Simulation summary

Calculations on a C atom (bonded to 3 H and Si; one of 5 alike) of intact adsorbed SiMe3(NHSiMe3) on bare m-HfO2(001) surface (coverage 0.95 per nm²) with HSE06 ΔSCF on r2SCAN+rVV10 geometries (remark: not checked against measurements; the surface is metastable, as it has a lower form; at best metastable, as a reacted form is lower; a bond of the surface opens) yield a core-level C 1s binding-energy shift (relative to C bonded to 3 H and Si in gaseous SiMe3(NHSiMe3)) of 0.01 eV.